{"compound": "Sc3GeTe2", "space_group": "R-3m", "method": "r²SCAN, from the optical spectrum", "plasma energy of the free electrons [eV]": 2.97}
{"compound": "Y4BiTe3", "space_group": "I4/mmm", "method": "r²SCAN+D4, from the optical spectrum", "plasma energy of the free electrons [eV]": 4.74}
{"compound": "Ir₂HfSi", "space_group": "Pnma, #62", "method": "r²SCAN, from the optical spectrum", "plasma energy of the free electrons [eV]": 2.81}
{"compound": "Bi₄AsSe₇", "space_group": "P3̄m1, #164", "method": "r²SCAN, from the optical spectrum", "plasma energy of the free electrons [eV]": 1.90}
{"compound": "HfGeS", "space_group": "P4/nmm", "method": "r²SCAN, from the optical spectrum", "plasma energy of the free electrons [eV]": 3.17}
{"compound": "LaGeSi", "space_group": "Imma, #74", "method": "r²SCAN, from the optical spectrum", "plasma energy of the free electrons [eV]": 4.70}
{"compound": "Sc₄Bi₃Se", "space_group": "R3̄m, #166", "method": "r²SCAN, from the optical spectrum", "plasma energy of the free electrons [eV]": 2.63}
{"compound": "Ru₃Ge₇", "space_group": "Im3̄m, #229", "method": "r²SCAN, from the optical spectrum", "plasma energy of the free electrons [eV]": 3.08}
{"compound": "Sr3Pd2P3", "space_group": "Cmcm", "method": "r²SCAN, from the optical spectrum", "plasma energy of the free electrons [eV]": 2.45}
{"compound": "MnGa₂", "space_group": "P4/mmm, #123", "method": "r²SCAN, from the optical spectrum", "plasma energy of the free electrons [eV]": 4.13}
{"compound": "CaLaGe₃", "space_group": "Fmmm, #69", "method": "r²SCAN, from the optical spectrum", "plasma energy of the free electrons [eV]": 1.85}
{"compound": "A15 Nb₃Bi", "method": "r²SCAN, from the optical spectrum", "plasma energy of the free electrons [eV]": 2.21}
{"compound": "NiGaSn", "space_group": "F-43m", "system": "wavelength: 555, thickness: 200", "method": "PBEsol, from the optical spectrum", "plasma energy of the free electrons [eV]": 7.20}
{"compound": "Nb₂MnB₂", "space_group": "P4/mbm, #127", "method": "r²SCAN, from the optical spectrum", "plasma energy of the free electrons [eV]": 2.68}
{"compound": "NiPdTe", "space_group": "P4/nmm, #129", "method": "r²SCAN, from the optical spectrum", "plasma energy of the free electrons [eV]": 5.19}
{"compound": "ditantalum silicide", "space_group": "Pnma, #62", "method": "r²SCAN+rVV10, from the optical spectrum", "plasma energy of the free electrons [eV]": 3.55}